First-principles data

Within r²SCAN+SOC, the LaRu2Ge2(1 0 0) surface (space group I4/mmm) (6.4 Å film) is found to have a DOS within ~0.2 eV of E_F of 0.726 states/eV per atom.
Within r²SCAN+D3(BJ), a sheet of Zr3TaSe8 (space group R-3m) (2 layers) is found to have a DOS within ~0.2 eV of E_F of 0.358 states/eV per atom.